Calculated properties

MgYAgCu in F-43m, neutral Ag vacancy, 32-atom cell; HSE03; density of states within about 0.4 eV of the Fermi level 0.612 states/eV per atom
Zr3W3Al2C4 in P-3m1, no. 164, neutral C-on-Al antisite (CAl), 48-atom supercell; r2SCAN+rVV10; density of states within about 0.4 eV of the Fermi level 0.372 states/eV per atom
Pd5Au6 in C2/m, no. 12, Cd replacing Pd (CdPd) (next to 6 Au and 6 Pd), 1 out of 15; HSE06; density of states within about 0.4 eV of the Fermi level 0.336 states/eV per atom
Au3GaAl2 in P21/m, neutral Al interstitial, 24-atom cell; r2SCAN+D3(BJ)-ATM; density of states within about 0.4 eV of the Fermi level 0.213 states/eV per atom
WMo3P6As2 in Cm, no. 8; AM05+U; density of states within about 0.4 eV of the Fermi level 0.166 states/eV per atom
NiAl2O4 (nickel aluminum oxide) in I4_1/amd, no. 141, Na replacing Ni (NaNi), 1 out of 4; SCAN+rVV10 (remark: doubtful: the cells may be in different spin or electronic states, so their differences needn't come from the stated change); density of states within about 0.4 eV of the Fermi level 0.180 states/eV per atom
Li4IrO5 in I4/m, no. 87, F replacing O (FO) (next to 1 Ir and 5 Li), 6.67% F-doped; PBEsol (remark: doubtful: the average over energy may be far from the value at the Fermi level itself, and can even change the other way); density of states within about 0.4 eV of the Fermi level 0.480 states/eV per atom
Mg6In2Ga in P-62m, Cd substituting for In, 1 in 6; N12 (remark: doubtful); density of states within about 0.4 eV of the Fermi level 0.315 states/eV per atom
Ag3Hg in Pm-3m, no. 221; HSE06; density of states within about 0.4 eV of the Fermi level 0.224 states/eV per atom
TaW2MoSe8 in P-6m2, no. 187, neutral Mo-on-W antisite (MoW), 36-atom supercell; r2SCAN+rVV10; density of states within about 0.4 eV of the Fermi level 0.205 states/eV per atom
Y2Ir4GeSi3 in P-4m2, no. 115, neutral Ir-site vacancy (VIr) (site 1 of 3), 30-atom supercell; r²SCAN; density of states within about 0.4 eV of the Fermi level 0.460 states/eV per atom
Ag4Cu5 in P3m1; mBEEF; density of states within about 0.4 eV of the Fermi level 0.277 states/eV per atom
ScGe2 (scandium digermanide) in C2/c, no. 15, neutral Ge-site vacancy (VGe) (site 1 of 3), 48-atom supercell; r²SCAN; density of states within about 0.4 eV of the Fermi level 0.413 states/eV per atom
CaRuPtSi2 in I-4m2, no. 119; r²SCAN; density of states within about 0.4 eV of the Fermi level 0.319 states/eV per atom
Ta4NiAl in P4/mcc, no. 124; r2SCAN-L; density of states within about 0.4 eV of the Fermi level 0.744 states/eV per atom
PdAl in P2_13, no. 198, As replacing Al (AsAl), 1 out of 16; rVV10; density of states within about 0.4 eV of the Fermi level 0.198 states/eV per atom
ZrMo3S7Te in P3m1, neutral S vacancy (site 6 of 7), 36-atom cell; r2SCAN+rVV10; density of states within about 0.4 eV of the Fermi level 0.260 states/eV per atom
MgCu2In in P63/mmc, Ni substituting for Cu, 1 in 12; r²SCAN; density of states within about 0.4 eV of the Fermi level 0.296 states/eV per atom
PtPd9Au2 in P4/mmm, no. 123, In replacing Pd (InPd) (site 2 of 4), 1 out of 18; r²SCAN; density of states within about 0.4 eV of the Fermi level 1.224 states/eV per atom
Y8SiTe3Se3 in R-3m, no. 166, neutral Se-on-Te antisite (SeTe), 30-atom supercell; HSE06; density of states within about 0.4 eV of the Fermi level 0.372 states/eV per atom
Co3Al3Si in R-3m, no. 166, neutral Si self-interstitial (Si_{i}), 28-atom supercell; AM05; density of states within about 0.4 eV of the Fermi level 0.594 states/eV per atom; largest spin moment on one atom 0.001 μB
Sc8Ta in I4/mmm, no. 139; SCAN+rVV10; density of states within about 0.4 eV of the Fermi level 1.423 states/eV per atom
Ti3Pd5 in P4/mmm, no. 123, Cd replacing Pd (CdPd) (next to 5 Pd and 5 Ti), 20% Cd-doped; r2SCAN+SOC; density of states within about 0.4 eV of the Fermi level 0.829 states/eV per atom
SrPtGa in P63/mmc, Cd substituting for Ga, 1 in 8; HISS; density of states within about 0.4 eV of the Fermi level 0.452 states/eV per atom